First-principles data

GaInSeTe [R3m], freestanding sheet, 1 layer by PBE+D3(BJ) => cleavage energy 0.31 J m⁻²
C15 MgZn2 [Fd-3m] by DFT-PBE (remark: doubtful: the k-mesh, or the interpolation on it, may be too coarse) => DOS within ~0.4 eV of EF 0.297 states/eV per atom
CsCdF3 [R-3m], Ba substituting for Cs, under +3% of biaxial strain in the (111) plane (on the ordered crystal's own axes), 1 in 8 by revPBE (remark: doubtful: it includes the strain energy of another functional's geometry) => substitution energy -1.38 eV
GeSb (germanium antimonide) [Fm-3m], (001) slab, 8.6 Å film by DFT-PBE => DOS within ~0.2 eV of EF 0.499 states/eV per atom
AlAsIn4P4 [Cm], neutral interstitial Li atom, 30-atom cell, from the pure elements by DFT-r2SCAN => E_f 0.27 eV
orthorhombic platinum silicide, (001) slab, 12.0 Å film by SevenNet-l3i5 (machine-learned potential) => surface energy γ 1.29 J m⁻²
Al2CuRu [P4/mmm], neutral interstitial C atom, 32-atom cell by DFT-r2SCAN => DOS within ~0.4 eV of EF 0.278 states/eV per atom
ordered Ta0.5Nb0.5Al3 [P4/mmm], W incorporated on the Nb sublattice, 1 in 4 by PET-OMat-S (machine-learned potential) => substitution energy 1.09 eV
AsNbPTa [Imm2], (100) slab, 6.7 Å film by SevenNet-0 (machine-learned potential) => surface energy γ 1.80 J m⁻²
Cu3Pt2 [R-3m], (10-11) slab, 9.2 Å film by PET-MAD-S 1.6 (machine-learned potential) => surface energy γ 1.90 J m⁻²
AuW [Pm-3m] by LAK => DOS within ~0.4 eV of EF 1.065 states/eV per atom
AsGaIn2Sb2 [Pmn2_1], neutral In vacancy (next to 3 As and 1 Sb), 24-atom cell, from the pure elements by PET-OMat-S (machine-learned potential) => E_f 2.68 eV